According to rev-vdW-DF2//r2SCAN+rVV10, initially bare AlN(10-10), after adsorbing 13.0 F per nm² (0.93 nm² cell) (remark: a rebuilt layer, which a real surface needn't reach; not fully relaxed) has a shift of the vacuum level from the unmodified surface (against the potential deep in the slab) of 1.81 eV.
According to HSE06//r2SCAN+rVV10, HCl-adsorbed a-InGaZnO4 (6.0 HCl/nm², initially bare surface) (1.16 nm² cell) (remark: a rebuilt layer, which a real surface needn't reach; one patch of a glass that a learned potential made) has a shift of the vacuum level from the unmodified surface (against the potential deep in the slab) of 0.32 eV.
At the rev-vdW-DF2//r2SCAN+rVV10 level, restructured clean β-Ga2O3(010) after a surface hydrogen uptake of 10.2 atoms nm⁻² (1.37 nm² cell) (remark: a rebuilt layer, which a real surface needn't reach) shows a shift of the vacuum level from the unmodified surface (against the potential deep in the slab) of -1.56 eV.
According to HSE06//r2SCAN+rVV10, amorphous HfO2 with a starting OH coverage of 6.7 nm⁻² and an adsorbed HCl loading of 5.0 nm⁻² (1.20 nm² cell) (remark: a rebuilt layer, which a real surface needn't reach; one patch of a glass that a learned potential made) has a shift of the vacuum level from the unmodified surface (against the potential deep in the slab) of 1.45 eV.
According to r2SCAN+rVV10, Br-substituted rutile TiO2(110) (initially bare, 1.7 O/nm² replaced, 2 Br per O) (1.15 nm² cell) (remark: a rebuilt layer, which a real surface needn't reach; sensitive to the slab's thickness) has a shift of the vacuum level from the unmodified surface (against the potential deep in the slab) of 0.60 eV.
At the RPBE//r2SCAN+rVV10 level, initially bare α-Al2O3(0001), after adsorbing 2.9 HCl per nm² (1.37 nm² cell) shows a shift of the vacuum level from the unmodified surface (against the potential deep in the slab) of 2.02 eV.
According to r2SCAN+rVV10, pristine InP(110) after adsorption of 2.0 HCl/nm² (1.47 nm² cell) (remark: this method missed its lab check on level shifts) has a shift of the vacuum level from the unmodified surface (against the potential deep in the slab) of 0.73 eV.
According to r2SCAN+rVV10, SiO2 (amorphous, OH-terminated, rearranged) with Cl substituted for OH at an areal density of 0.7 nm⁻² (1.45 nm² cell) (remark: one patch of a glass that a learned potential made) has a shift of the vacuum level from the unmodified surface (against the potential deep in the slab) of 0.11 eV.
At the rev-vdW-DF2//r2SCAN+rVV10 level, β-Si3N4(0001) with 6.0 NH2 and 6.0 NH per nm², after adsorbing 1.3 HF per nm² (1.50 nm² cell) shows a shift of the vacuum level from the unmodified surface (against the potential deep in the slab) of 0.44 eV.
According to RPBE//r2SCAN+rVV10, a Si(100)-(2×1) slab with one H per dimer atom, after 0.8 HCl molecules per nm² are adsorbed (1.18 nm² cell) (remark: a rebuilt layer, which a real surface needn't reach; r2SCAN+rVV10 missed its lab check on level shifts) has a shift of the vacuum level from the unmodified surface (against the potential deep in the slab) of 0.20 eV.
At the r2SCAN+rVV10 level, MgO(111) pre-hydroxylated to 13.1 bridging OH per nm², with 4.4 HF per nm² subsequently adsorbed (0.92 nm² cell) (remark: a rebuilt layer, which a real surface needn't reach) shows a shift of the vacuum level from the unmodified surface (against the potential deep in the slab) of 2.48 eV.
According to rev-vdW-DF2//r2SCAN+rVV10, rearranged fluorinated wurtzite ZnO(10-10) with surface F, after 4.5 O/nm² are each replaced by 2 F (1.34 nm² cell) (remark: a rebuilt layer, which a real surface needn't reach) has a shift of the vacuum level from the unmodified surface (against the potential deep in the slab) of -0.14 eV.
At the HSE06//r2SCAN+rVV10 level, HCl-modified GaN(0001) (1.9 HCl adsorbed per nm², top Ga initially 75% OH-capped and 25% H2O-capped) (1.05 nm² cell) (remark: a rebuilt layer, which a real surface needn't reach; the polar slab has an unscreened field; the starting surface has a lower form) shows a shift of the vacuum level from the unmodified surface (against the potential deep in the slab) of 0.60 eV.
According to rev-vdW-DF2//r2SCAN+rVV10, 2D MoS2 (one monolayer thick) after swapping 2.9 S atoms per square nanometre for O (1.40 nm² cell) has a shift of the vacuum level from the unmodified surface (against the potential deep in the slab) of 0.28 eV.
According to rev-vdW-DF2//r2SCAN+rVV10, initially bare Ge(100), with buckled dimers (p(2×2)), after adsorbing 6.3 HCl per nm² (1.28 nm² cell) (remark: a rebuilt layer, which a real surface needn't reach; r2SCAN+rVV10 missed its lab check on level shifts) has a shift of the vacuum level from the unmodified surface (against the potential deep in the slab) of 1.06 eV.
According to r2SCAN+rVV10, initially bare GaAs(110), after adsorbing 8.9 Cl per nm² (1.35 nm² cell) (remark: a rebuilt layer, which a real surface needn't reach; this method missed its lab check on level shifts) has a shift of the vacuum level from the unmodified surface (against the potential deep in the slab) of 0.93 eV.